DFT (r2SCAN) gives tetragonal CuGaSi₂As₄ (space group I-4, no. 82) (temperature: 300) a lattice thermal conductivity in its best direction at 300 K by the Boltzmann equation in r2SCAN of 28.03 W/(m K), a mean lattice thermal conductivity with one isotope of each element at 300 K by the Boltzmann equation in r2SCAN of 27.80 W/(m K), a share of the heat-carrying phonons' scattering that is by four-phonon collisions at 300 K by the Boltzmann equation in r2SCAN of 9.9 %, a free path beyond which half of the heat is carried at 300 K by the Boltzmann equation in r2SCAN of 323.4 nm, a lattice thermal conductivity along a at 300 K by the Boltzmann equation in r2SCAN of 28.03 W/(m K) and a lattice thermal conductivity along b at 300 K by the Boltzmann equation in r2SCAN of 28.03 W/(m K).
hybrid DFT (HSE06) predicts that rhombohedral Ag₂Pb₂Te₂S (space group R-3m, no. 166) has a computed band gap of 1.01 eV.
DFT (r2SCAN) gives the orthorhombic Zr₃GeO(132) surface (space group Cmcm, no. 63) a work function of 3.45 eV.
r²SCAN+rVV10 gives monoclinic NH₄In₄IBr₄ (space group P2₁/m, no. 11) a formation energy of -0.62 eV/atom.
DFT (r2SCAN) predicts that monoclinic TiTaO₄ (space group P2/c, no. 13) (remark: the magnetic order is undecided) has a magnetic moment of 0.17 μB/atom.
DFT (r2SCAN) predicts that monoclinic Ti₂VWC₄ (space group P2/m, no. 10) has a bulk modulus of 308 GPa.
DFT (r2SCAN) gives cubic CsSrBiO₃ (space group P2₁3, no. 198) a formation energy of -1.87 eV/atom.
DFT (r2SCAN) predicts that monoclinic thallium(I) metaphosphate (space group P2₁/c, no. 14) has a volume of 16.4 Å³/atom.
r²SCAN+rVV10 predicts that the orthorhombic Ta₃N(101) surface (space group Immm, no. 71) has a work function of 3.70 eV.
r²SCAN, from the Fermi surface predicts that MgAl4 (space group I4/mmm) has a mean plasma frequency of 9.56 eV.
Boltzmann equation in PET-MAD, on a structure that the potential relaxed and DFT didn't gives Pb2MoO5 (space group C2/m) (temperature: 300) a mean width of the phonons, as a share of their frequency, at 300 K by the Boltzmann equation in a learned potential of 25.98 %.
Boltzmann equation in PET-OMat, on a structure that the potential relaxed and DFT didn't, with V's mass set to 200 gives cubic Ca₃VO₄ (space group Pm-3m, no. 221) (temperature: 300, mass of: V, mass: 200.0) a share of the lattice thermal conductivity that is tunnelling between modes at 300 K by the Boltzmann equation in a learned potential, with one element's mass changed of 5.80 %, a share of the heat-carrying phonons' scattering that is by four-phonon collisions at 300 K by the Boltzmann equation in a learned potential, with one element's mass changed of 39.0 %, a free path beyond which half of the heat is carried at 300 K by the Boltzmann equation in a learned potential, with one element's mass changed of 46.5 nm, a lattice thermal conductivity along a at 300 K by the Boltzmann equation in a learned potential, with one element's mass changed of 5.86 W/(m K), a lattice thermal conductivity along b at 300 K by the Boltzmann equation in a learned potential, with one element's mass changed of 5.86 W/(m K) and a lattice thermal conductivity along c at 300 K by the Boltzmann equation in a learned potential, with one element's mass changed of 5.86 W/(m K).